Simulation summary

Q: What does PBEsol give for Mg<sub>2</sub>NiAu<sub>4</sub> in No. 139?
A: The resistivity ρ at 300 K is 13.5 μΩ·cm.

Task: estimate the r²SCAN+D3(BJ)-ATM result for columbite-type tin dioxide (remark: doubtful: it includes the strain energy of another functional's geometry).
Answer: ΔH<sub>f</sub> -1.90 eV/atom
Experimentally, SnO2 (tetragonal, P42/mnm) has a formation enthalpy of -577.6 kJ/mol (298.15 K).

Q: What does PBEsol give for LaCd2HgSi in I4mm?
A: The frequency of the lowest Γ-point optical mode (negative values denote imaginary frequencies) is 56.02 1/cm.

Task: estimate the PET-OMAD-S (machine-learned potential) result for Cs<sub>2</sub>RbTlCl<sub>4</sub> in No. 139 (+2% uniaxial strain along [001], other dimensions held).
Answer: frequency of the lowest Γ-point optical mode (negative values denote imaginary frequencies) -56.47 1/cm